Computed values

Task: estimate the DFT (PBEsol) result for Ag2Ni2O6Te (C2/m).
Answer: E_f -0.6 eV/atom

Task: estimate the DFT (PBEsol) result for Hf2NiSi2 (C2/m).
Answer: E_f -0.9 eV/atom

Q: What does TM give for A15-type GeV3?
A: The E_f is -0.4 eV/atom.
Measurements on it find a formation enthalpy of -141.2 kJ/mol, or -0.3659 eV/atom (cubic, 298 K).

Q: What does DFT (LDA) give for NbRh5V4 (P4/mmm) (remark: doubtful: it includes the strain energy of another functional's geometry)?
A: The E_f is -0.4 eV/atom.

Q: What does PET-OMat-S (machine-learned potential) give for Ag2Al4CuPt (P3m1)?
A: The E_f is -0.3 eV/atom.

Task: estimate the DFT (PBEsol) result for Ag2RbTe2Tl (P-3m1) (ordered P-3m1 structure with 62% unlike-atom pairs).
Answer: E_f -0.4 eV/atom

Task: estimate the SCAN+rVV10 result for IrMn2O4 (P2/m) (remark: doubtful: it includes the strain energy of another functional's geometry).
Answer: E_f -1.4 eV/atom

Task: estimate the PET-OMAD-S+D3(BJ) (machine-learned potential) result for Rb2CdSnTe4 (I-42m).
Answer: E_f -0.6 eV/atom